[WC] TiAl4 (Immm, #71), (001) slab, t_film = 14.0 Å: work function = 4.6 eV
[PW91] CuAl5 (P2/m, #10), (001) slab, t_film = 20.0 Å: work function = 3.9 eV
[DFT (LDA)] TaNb3O8 (Cmmm, #65), (010) slab, t_film = 10.5 Å: work function = 4.2 eV
[DFT-PBE] Mo3InTe3 (P63/m, #176), (0001) slab, t_film = 6.9 Å: work function = 4.3 eV
[DFT-PBE] TaV4, (110)-cut slab, ~8 Å thick ({321} of the parent cubic lattice), outermost V replaced by Nb: work function = 4.0 eV
[DFT-PBEsol] ScCuSi, (10-10)-cut slab, ca. 11 Å thick, in the ordered crystal's own setting, outermost Sc sites occupied by Li: work function = 3.8 eV
[DFT-PBE] LaPd2In (P63/mmc), (10-10) surface, 12.0 Å film: work function = 3.2 eV
[DFT (LDA)] MgInAl2Si2 (Pmn21, #31), (100) slab, t_film = 6.0 Å: work function = 4.3 eV
[DFT (LDA)] LiNbO2 (P63/mmc, #194), (11-20) slab, t_film = 4.3 Å: work function = 3.3 eV
[DFT-PBEsol] HfWN2 (P-6m2, #187), (11-20) slab, t_film = 8.8 Å: work function = 4.3 eV
[DFT-PBEsol] Co2Sb (P4/nmm, #129), (100) slab, t_film = 7.4 Å: work function = 4.6 eV
[DFT-PBE] Bi2Sb2S3Te3, neutral vacancy on the Te sublattice (V_Te) (site 2 of 3) in a sheet, 20-atom simulation cell (remark: doubtful): work function = 5.3 eV